[PBEsol] CaHg₃ (P6₃/mmc, hexagonal), at the r2SCAN equilibrium geometry: ballistic conductance per unit area across the (0001) plane = 0.623 ×10¹⁵ S/m², ballistic conductance per unit area across the (101̄0) plane = 0.559 ×10¹⁵ S/m², ballistic conductance per unit area across the (112̄0) plane = 0.577 ×10¹⁵ S/m², ballistic conductance per unit area across the (101̄1) plane = 0.615 ×10¹⁵ S/m²
[RPBE] ZrIr (Cmcm, orthorhombic) (remark: not checked against measurements): ballistic conductance per unit area across the (001) plane = 0.357 ×10¹⁵ S/m², ballistic conductance per unit area across the (100) plane = 0.602 ×10¹⁵ S/m², ballistic conductance per unit area across the (010) plane = 0.221 ×10¹⁵ S/m², ballistic conductance per unit area across the (110) plane = 0.595 ×10¹⁵ S/m², ballistic conductance per unit area across the (101) plane = 0.546 ×10¹⁵ S/m², ballistic conductance per unit area across the (011) plane = 0.352 ×10¹⁵ S/m²
[PBEsol] B2 PdBe, at the r2SCAN equilibrium geometry (remark: the lattice has imaginary phonons at 295 K in one or more functionals): ballistic conductance per unit area across the (001) plane = 0.924 ×10¹⁵ S/m², ballistic conductance per unit area across the (110) plane = 0.915 ×10¹⁵ S/m², ballistic conductance per unit area across the (111) plane = 0.949 ×10¹⁵ S/m²
[LAK] Ca2MgPt2 (Immm), r2SCAN structure, axes a < b < c: ballistic conductance per unit area across the (001) plane = 0.384 ×10¹⁵ S/m², ballistic conductance per unit area across the (100) plane = 0.524 ×10¹⁵ S/m², ballistic conductance per unit area across the (010) plane = 0.554 ×10¹⁵ S/m², ballistic conductance per unit area across the (110) plane = 0.548 ×10¹⁵ S/m², ballistic conductance per unit area across the (101) plane = 0.527 ×10¹⁵ S/m², ballistic conductance per unit area across the (011) plane = 0.523 ×10¹⁵ S/m²
[LAK] WAlB (Cmcm) (remark: not checked against measurements): ballistic conductance per unit area across the (111) plane = 0.370 ×10¹⁵ S/m², orientation-averaged ballistic conductance per unit area = 0.322 ×10¹⁵ S/m²
[r²SCAN + spin-orbit coupling] orthorhombic Mo₂C, structure optimized with r2SCAN, axes chosen so that b > c > a: ballistic conductance per unit area across the (001) plane = 0.729 ×10¹⁵ S/m², ballistic conductance per unit area across the (100) plane = 0.709 ×10¹⁵ S/m², ballistic conductance per unit area across the (010) plane = 0.571 ×10¹⁵ S/m², ballistic conductance per unit area across the (110) plane = 0.678 ×10¹⁵ S/m², ballistic conductance per unit area across the (101) plane = 0.736 ×10¹⁵ S/m², ballistic conductance per unit area across the (011) plane = 0.679 ×10¹⁵ S/m²
[r²SCAN + spin-orbit coupling] Ti2Ni2In (P42/mnm), r2SCAN structure: ballistic conductance per unit area across the (001) plane = 0.660 ×10¹⁵ S/m², ballistic conductance per unit area across the (100) plane = 0.323 ×10¹⁵ S/m², ballistic conductance per unit area across the (110) plane = 0.297 ×10¹⁵ S/m², ballistic conductance per unit area across the (101) plane = 0.553 ×10¹⁵ S/m², ballistic conductance per unit area across the (111) plane = 0.494 ×10¹⁵ S/m²
[TASK] V₃B₄ (Immm, orthorhombic) (remark: not checked against measurements): ballistic conductance per unit area across the (001) plane = 0.717 ×10¹⁵ S/m², ballistic conductance per unit area across the (100) plane = 0.886 ×10¹⁵ S/m², ballistic conductance per unit area across the (010) plane = 0.779 ×10¹⁵ S/m², ballistic conductance per unit area across the (110) plane = 0.795 ×10¹⁵ S/m², ballistic conductance per unit area across the (101) plane = 0.880 ×10¹⁵ S/m², ballistic conductance per unit area across the (011) plane = 0.774 ×10¹⁵ S/m²
[PBEsol] Os₂Al₃ (I4/mmm, tetragonal), at the r2SCAN equilibrium geometry: ballistic conductance per unit area across the (001) plane = 0.235 ×10¹⁵ S/m², ballistic conductance per unit area across the (100) plane = 0.559 ×10¹⁵ S/m², ballistic conductance per unit area across the (110) plane = 0.588 ×10¹⁵ S/m², ballistic conductance per unit area across the (101) plane = 0.549 ×10¹⁵ S/m², ballistic conductance per unit area across the (111) plane = 0.584 ×10¹⁵ S/m²
[r²SCAN + spin-orbit coupling] Re₃Ge₇ (Cmcm, orthorhombic), r2SCAN-relaxed structure, a < b < c: ballistic conductance per unit area across the (001) plane = 0.0628 ×10¹⁵ S/m², ballistic conductance per unit area across the (100) plane = 0.160 ×10¹⁵ S/m², ballistic conductance per unit area across the (010) plane = 0.0718 ×10¹⁵ S/m², ballistic conductance per unit area across the (110) plane = 0.151 ×10¹⁵ S/m², ballistic conductance per unit area across the (101) plane = 0.159 ×10¹⁵ S/m², ballistic conductance per unit area across the (011) plane = 0.0697 ×10¹⁵ S/m²
[HSE06] Lu3Ru2Ge3 (Cmcm), r2SCAN structure, axes a < b < c: ballistic conductance per unit area across the (111) plane = 0.285 ×10¹⁵ S/m²
[r2SCAN] BaRhIn2 (Cmcm), r2SCAN structure, axes a < c < b: ballistic conductance per unit area across the (001) plane = 0.378 ×10¹⁵ S/m², ballistic conductance per unit area across the (100) plane = 0.433 ×10¹⁵ S/m², ballistic conductance per unit area across the (010) plane = 0.255 ×10¹⁵ S/m², ballistic conductance per unit area across the (110) plane = 0.418 ×10¹⁵ S/m², ballistic conductance per unit area across the (101) plane = 0.412 ×10¹⁵ S/m², ballistic conductance per unit area across the (011) plane = 0.363 ×10¹⁵ S/m²
[r2SCAN] ZrIrSn (P-62c), r2SCAN structure: ballistic conductance per unit area across the (0001) plane = 0.320 ×10¹⁵ S/m², ballistic conductance per unit area across the (101̄0) plane = 0.127 ×10¹⁵ S/m², ballistic conductance per unit area across the (112̄0) plane = 0.128 ×10¹⁵ S/m², ballistic conductance per unit area across the (101̄1) plane = 0.221 ×10¹⁵ S/m²
[r2SCAN] BaNiO3-type BaTiSe₃, at the r2SCAN equilibrium geometry (remark: without dispersion, so weakly bound layers or chains may lie too far apart): ballistic conductance per unit area across the (0001) plane = 0.0997 ×10¹⁵ S/m², ballistic conductance per unit area across the (101̄0) plane = 0.0525 ×10¹⁵ S/m², ballistic conductance per unit area across the (112̄0) plane = 0.0528 ×10¹⁵ S/m², ballistic conductance per unit area across the (101̄1) plane = 0.0828 ×10¹⁵ S/m²
[r2SCAN] RhGa₃ (Cmcm, orthorhombic), structure optimized with r2SCAN, axes chosen so that b > c > a: ballistic conductance per unit area across the (001) plane = 0.502 ×10¹⁵ S/m², ballistic conductance per unit area across the (100) plane = 0.373 ×10¹⁵ S/m², ballistic conductance per unit area across the (010) plane = 0.498 ×10¹⁵ S/m², ballistic conductance per unit area across the (110) plane = 0.411 ×10¹⁵ S/m², ballistic conductance per unit area across the (101) plane = 0.405 ×10¹⁵ S/m², ballistic conductance per unit area across the (011) plane = 0.483 ×10¹⁵ S/m²
[HSE06] YNiGa (Pnma, orthorhombic), r2SCAN-optimized geometry with lattice parameters b < a < c: ballistic conductance per unit area across the (111) plane = 0.490 ×10¹⁵ S/m²
[LAK] TlCu6S4 (I4/mmm), r2SCAN structure: ballistic conductance per unit area across the (001) plane = 0.0900 ×10¹⁵ S/m², ballistic conductance per unit area across the (100) plane = 0.265 ×10¹⁵ S/m², ballistic conductance per unit area across the (110) plane = 0.234 ×10¹⁵ S/m², ballistic conductance per unit area across the (101) plane = 0.262 ×10¹⁵ S/m², ballistic conductance per unit area across the (111) plane = 0.233 ×10¹⁵ S/m²
[r²SCAN + spin-orbit coupling] Pt₅AgSi (P4/mmm, tetragonal) (remark: not checked against measurements): ballistic conductance per unit area across the (001) plane = 0.544 ×10¹⁵ S/m², ballistic conductance per unit area across the (100) plane = 0.692 ×10¹⁵ S/m², ballistic conductance per unit area across the (110) plane = 0.684 ×10¹⁵ S/m², ballistic conductance per unit area across the (101) plane = 0.688 ×10¹⁵ S/m², ballistic conductance per unit area across the (111) plane = 0.668 ×10¹⁵ S/m², orientation-averaged ballistic conductance per unit area = 0.659 ×10¹⁵ S/m²
[LAK] Ca₃Tl₅ (Cmcm, orthorhombic), r2SCAN-optimized geometry with lattice parameters b < a < c: ballistic conductance per unit area across the (001) plane = 0.288 ×10¹⁵ S/m², ballistic conductance per unit area across the (100) plane = 0.277 ×10¹⁵ S/m², ballistic conductance per unit area across the (010) plane = 0.247 ×10¹⁵ S/m², ballistic conductance per unit area across the (110) plane = 0.278 ×10¹⁵ S/m², ballistic conductance per unit area across the (101) plane = 0.280 ×10¹⁵ S/m², ballistic conductance per unit area across the (011) plane = 0.277 ×10¹⁵ S/m²
[PBEsol] IrCuB (Fdd2), r2SCAN structure, axes c < a < b: ballistic conductance per unit area across the (001) plane = 0.224 ×10¹⁵ S/m², ballistic conductance per unit area across the (100) plane = 0.175 ×10¹⁵ S/m², ballistic conductance per unit area across the (010) plane = 0.201 ×10¹⁵ S/m², ballistic conductance per unit area across the (110) plane = 0.200 ×10¹⁵ S/m², ballistic conductance per unit area across the (101) plane = 0.215 ×10¹⁵ S/m², ballistic conductance per unit area across the (011) plane = 0.225 ×10¹⁵ S/m²
[LAK] LaAuAl (Pnma, orthorhombic), crystal structure from r²SCAN, cell edges b, c, a in order of increasing length: ballistic conductance per unit area across the (001) plane = 0.365 ×10¹⁵ S/m², ballistic conductance per unit area across the (100) plane = 0.427 ×10¹⁵ S/m², ballistic conductance per unit area across the (010) plane = 0.437 ×10¹⁵ S/m², ballistic conductance per unit area across the (110) plane = 0.431 ×10¹⁵ S/m², ballistic conductance per unit area across the (101) plane = 0.415 ×10¹⁵ S/m², ballistic conductance per unit area across the (011) plane = 0.416 ×10¹⁵ S/m²
[r²SCAN + spin-orbit coupling] ZrRhGa (P6̄2m, hexagonal), at the r2SCAN equilibrium geometry: ballistic conductance per unit area across the (0001) plane = 0.557 ×10¹⁵ S/m², ballistic conductance per unit area across the (101̄0) plane = 0.305 ×10¹⁵ S/m², ballistic conductance per unit area across the (112̄0) plane = 0.307 ×10¹⁵ S/m², ballistic conductance per unit area across the (101̄1) plane = 0.520 ×10¹⁵ S/m²
[HSE06] K₄Au₇Ge₂ (R3̄m, rhombohedral), at the r2SCAN equilibrium geometry: ballistic conductance per unit area across the (0001) plane = 0.217 ×10¹⁵ S/m², ballistic conductance per unit area across the (101̄0) plane = 0.138 ×10¹⁵ S/m², ballistic conductance per unit area across the (112̄0) plane = 0.137 ×10¹⁵ S/m², ballistic conductance per unit area across the (101̄1) plane = 0.142 ×10¹⁵ S/m²
[r2SCAN] Zintl phase NaTl, at the r2SCAN equilibrium geometry (remark: the lattice has imaginary phonons at 295 K in one or more functionals): ballistic conductance per unit area across the (001) plane = 0.264 ×10¹⁵ S/m², ballistic conductance per unit area across the (110) plane = 0.253 ×10¹⁵ S/m², ballistic conductance per unit area across the (111) plane = 0.257 ×10¹⁵ S/m²